DFT results

## Fe2TeSO8F2 (C2)
r2SCAN meta-GGA results
remark: not the ground state
volume per atom: 13 Å3/atom

## Sc4Se3Te3 (P2/m)
PBE+D3(BJ) results
volume per atom: 26 Å3/atom

## Hf2SSe2Te (Cm)
PBE+D3(BJ) results
volume per atom: 25 Å3/atom

## RhAl3 (Pm-3m)
SevenNet-l3i5 (machine-learned potential) results
volume per atom: 15 Å3/atom

## Pb3S2Se (P-3m1)
DFT (PBEsol) results
volume per atom: 26 Å3/atom

## indium(II) selenide (InSe) (Pnnm)
DFT (PBE) results
volume per atom: 29 Å3/atom

## lanthanum lutetium oxide (LaLuO3) (Pnma)
MACE-MPA-0 (machine-learned potential) results
volume per atom: 15 Å3/atom

## Hf4CN3 (Pm-3m)
DFT-LDA results
volume per atom: 11 Å3/atom

## Zn2STe (R3m)
Stillinger-Weber (force field) results
volume per atom: 24 Å3/atom

## Na2HF (P4/mmm)
r²SCAN+D3(BJ) results
volume per atom: 13 Å3/atom

## Li2TaNbO6 (R3)
WC results
volume per atom: 11 Å3/atom

## Hg5S3Te2 (R3m)
PET-OMat-S (machine-learned potential) results
volume per atom: 31 Å3/atom

## MnCuIn4 (I422)
PET-OMat-S (machine-learned potential) results
remark: not the ground state
volume per atom: 20 Å3/atom

## CrWMoO9 (P2/m)
DFT (PBEsol) results
volume per atom: 14 Å3/atom

## Cd3ZnTe4 (P-43m)
r2SCAN meta-GGA results
volume per atom: 33 Å3/atom

## MgZnSSe (P3m1)
MACE-MPA-0+D3(BJ) (machine-learned potential) results
volume per atom: 23 Å3/atom